Calculated properties

Pt<sub>2</sub>ZrAl (space group P6<sub>3</sub>/mmc, hexagonal) was studied in DFT (r2SCAN), where its shear modulus equals 71.3 GPa, its Young's modulus equals 190 GPa, its Poisson ratio equals 0.33, its density equals 12.3 g/cm³, its hydrostatic bulk modulus equals 192 GPa and its universal anisotropy index equals 0.15.
Within DFT (r2SCAN), ordered Cd<sub>0.125</sub>Zn<sub>0.875</sub>Se (space group F-43m, cubic) is found to have a shear modulus of 27.1 GPa, a Young's modulus of 71.0 GPa, a Poisson ratio of 0.31, a density of 5.32 g/cm³, a hydrostatic bulk modulus of 62.9 GPa and a universal anisotropy index of 0.79.
Hf4NbN5 (space group I4/m) was studied in DFT (r2SCAN), where its shear modulus equals 161 GPa, its Young's modulus equals 406 GPa, its Poisson ratio equals 0.26, its density equals 12.7 g/cm³, its hydrostatic bulk modulus equals 287 GPa and its universal anisotropy index equals 0.70.
SmAgS<sub>2</sub> (space group P4<sub>3</sub>2<sub>1</sub>2, tetragonal) was studied in DFT (r2SCAN), where its shear modulus equals 21.6 GPa, its Young's modulus equals 57.0 GPa, its Poisson ratio equals 0.32, its density equals 5.57 g/cm³, its hydrostatic bulk modulus equals 45.3 GPa and its universal anisotropy index equals 1.7.
Sr<sub>2</sub>FeNpO<sub>6</sub> (space group P2<sub>1</sub>/c, monoclinic) was studied in r²SCAN+U, where its shear modulus equals 49.1 GPa, its Young's modulus equals 130 GPa, its Poisson ratio equals 0.32, its density equals 6.79 g/cm³, its hydrostatic bulk modulus equals 120 GPa and its universal anisotropy index equals 0.17.
Mg<sub>8</sub>Pd (space group I4/mmm, tetragonal) was studied in DFT (r2SCAN), where its shear modulus equals 23.7 GPa, its Young's modulus equals 60.6 GPa, its Poisson ratio equals 0.28, its density equals 2.70 g/cm³, its hydrostatic bulk modulus equals 45.7 GPa and its universal anisotropy index equals 6.7.
Within DFT (r2SCAN), NiGeS (space group Pca21) is found to have a shear modulus of 85.8 GPa, a Young's modulus of 210 GPa, a Poisson ratio of 0.22, a density of 6.11 g/cm³, a hydrostatic bulk modulus of 125 GPa and a universal anisotropy index of 0.28.
LuGaO<sub>3</sub> (space group P6<sub>3</sub>cm, hexagonal) was studied in DFT (r2SCAN), where its shear modulus equals 86.9 GPa, its Young's modulus equals 225 GPa, its Poisson ratio equals 0.30, its density equals 8.23 g/cm³, its hydrostatic bulk modulus equals 182 GPa and its universal anisotropy index equals 0.34. Measurements on LuGaO3 (phase not stated) find a density of 8.8 g/cm³.